HSE06 hybrid DFT predicts that the neutral germanium vacancy (V_Ge) (site 4 of 7) in Ge₇SSe₂Te₄ (Cm, No. 8) (42-atom host supercell) has a calculated widest gap in the density of states around E_F of 0.580 eV and a calculated occupied-unoccupied gap of 0.000 eV.
DFT (PBEsol) gives Ta₂W₂Ir (I4/mmm, No. 139) (remark: doubtful: it relaxed to a cell whose proportions differ from the given one's by over 8%) an electronic density of states near the Fermi level (within about 0.4 eV) of 0.776 states/eV per atom.
PET-MAD-S 1.6 (machine-learned potential) predicts that mercury on the zinc site (Hg_Zn) in MgTiZn₂ (P4/mmm, No. 123) (1 out of 16) has a substitutional energy of 0.27 eV.
r2SCAN meta-GGA gives neutral antisite magnesium on the gallium sublattice (Mg_Ga) (site 1 of 2) in MgZrGa₆ (P4/mmm, No. 123) (32-atom host supercell) an avg. 1NN radial relaxation around the defect (+ outward, − inward) of 0.017 Å and a maximum host-atom displacement of 0.115 Å.
DFT (PBEsol) predicts that neutral antisite zirconium on the titanium sublattice (Zr_Ti) in Zr₂TiAu (P4/mmm, No. 123) (32-atom host supercell) has an electronic density of states near the Fermi level (within about 0.4 eV) of 0.862 states/eV per atom.
HSE06 hybrid DFT predicts that Ta₅W(010) surface (Cmmm, No. 65) (13.9 Å thick layer) has an electronic density of states near the Fermi level (within about 0.2 eV) of 1.011 states/eV per atom.
PET-OMAD-S+D3(BJ) (machine-learned potential) predicts that Al2GeSe (I-42d) (remark: without LO-TO splitting) has a highest Γ-point phonon frequency of 402 cm^-1.
mTASK gives K₃Na₃As₂PH₃ (R3, No. 146) a calculated E_g of 3.78 eV.
MACE-MPA-0 (machine-learned potential) predicts that CaZnSn (Pnma) (remark: without LO-TO splitting) has a highest Γ-point phonon frequency of 185 cm^-1.
DFT-LDA predicts that phosphorus on the carbon site (P_C) (site 3 of 3) in Sn₃Si₄C₃ (P1, No. 1) (1 out of 9) has an electronic density of states near the Fermi level (within about 0.4 eV) of 0.211 states/eV per atom.
HSE06 hybrid DFT gives RbHgTlCl₆(112̄0) surface (P312, No. 149) (13.6 Å thick layer) a calculated E_g of 3.60 eV.
r2SCAN meta-GGA gives the neutral yttrium self-interstitial (Yᵢ) in Y₈SbAs₃Te₄ (R3̄m, No. 166) (32-atom host supercell) a maximum host-atom displacement of 0.513 Å.
N12 predicts that Ta₃Nb₅As₃P₅ (Cm, No. 8) has an electronic density of states near the Fermi level (within about 0.4 eV) of 0.237 states/eV per atom.
SevenNet-l3i5 (machine-learned potential) gives Ba₂InO₄ (I4/mmm, No. 139) a G_VRH of 36.66 GPa, an E_VRH of 95.93 GPa, an elastic tensor component C11 of 134.9 GPa, an elastic tensor component C12 of 49.16 GPa, an elastic tensor component C13 of 59.48 GPa and an elastic tensor component C33 of 147.6 GPa.
DFT-LDA predicts that the (001) surface of CaAuZn2 (Cmcm) (10.2 Å film) has an electron work function of 4.10 eV.
HSE06 hybrid DFT predicts that Y₃Si(010) surface (Pnma, No. 62) (9.0 Å thick layer) has an electronic density of states near the Fermi level (within about 0.2 eV) of 0.775 states/eV per atom.
r2SCAN meta-GGA predicts that Cu₅PdAu₆In₄ (Fmmm, No. 69) has a calculated E_g of 0.00 eV.
SOGGA predicts that a neutral Rh vacancy in RhCo4Ga5 (P4/mmm) (40-atom cell, from the pure elements) (remark: doubtful: it includes the strain energy of another functional's geometry) has a formation energy of 1.59 eV.
r2SCAN meta-GGA gives Ir₂Ni₅Ga (Fmmm, No. 69) an enthalpy of formation of -0.07 eV/atom.
r2SCAN meta-GGA predicts that Ca4PdAg (P4/mcc) has an enthalpy of formation of -0.36 eV/atom.
SCAN0 gives niobium on the bismuth site (Nb_Bi) in trirutile-type MgBi₂O₆ (1 out of 8) a calculated widest gap in the density of states around E_F of 2.292 eV and a calculated occupied-unoccupied gap of 2.292 eV. Measurements on undoped MgBi2O6 (P42/mnm) find an optical gap of 1.8 eV (diffuse reflectance).
r2SCAN meta-GGA predicts that neutral antisite tungsten on the molybdenum sublattice (W_Mo) (site 2 of 3) in W₇Mo₅ (Cmmm, No. 65) (24-atom host supercell) has an avg. 1NN radial relaxation around the defect (+ outward, − inward) of 0.002 Å and a maximum host-atom displacement of 0.003 Å.
r2SCAN meta-GGA gives the (100) surface of Co2Cu5 (C2/m) (8.2 Å film) a calculated E_g of 0.00 eV.
DFT (PBEsol) gives Sc₄RhPd₃(110) surface (P4/mmm, No. 123) (11.3 Å thick layer) (remark: doubtful) an electronic density of states near the Fermi level (within about 0.2 eV) of 0.640 states/eV per atom.
r2SCAN meta-GGA gives Ni₄Si(110) surface (I4/m, No. 87) (15.3 Å thick layer) an electronic density of states near the Fermi level (within about 0.2 eV) of 1.188 states/eV per atom.
DFT-LDA gives LaC₈(101̄0) surface (P6/mmm, No. 191) (8.6 Å thick layer) an electron work function of 2.19 eV.
r²SCAN+rVV10 predicts that a neutral Mo-on-Al antisite (next to 3 Al, 12 Co and 1 Mo) in NbMoCo8Al2 (P3m1) (36-atom cell) (remark: doubtful) has a total spin magnetic moment of the cell of 41.84 μB.
r2SCAN meta-GGA predicts that the neutral barium vacancy (V_Ba) in NaBa₂Ta₃O₉ (P3̄m1, No. 164) (30-atom host supercell) has an avg. 1NN radial relaxation around the defect (+ outward, − inward) of 0.019 Å and a maximum host-atom displacement of 0.248 Å.
DFT (PBEsol) gives a thin (0001)-oriented layer of TaAlSi (thickness of about 11 Å, with substitution of the outermost Al by In) an avg. NN distance r_NN of 2.616 Å, a vertical height h between the lowest and highest atoms of 10.03 Å and a separation between a replacement atom and the closest atom in the rest of the thin film of 2.831 Å.
SCAN+rVV10 predicts that Hf₃ZrPd₂(110) surface (P4mm, No. 99) (9.3 Å thick layer) has an electronic density of states near the Fermi level (within about 0.2 eV) of 0.703 states/eV per atom.
mBEEF gives Sr₇Au₃ (P6₃mc, No. 186) an electronic density of states near the Fermi level (within about 0.4 eV) of 0.780 states/eV per atom.
N12 predicts that molybdenum on the zinc site (Mo_Zn) in ZnO (1 out of 18) has a calculated widest gap in the density of states around E_F of 1.347 eV and a calculated occupied-unoccupied gap of 0.000 eV. Measurements on undoped ZnO (adamantine, P63mc) find a band gap of 3.3 eV (300 K).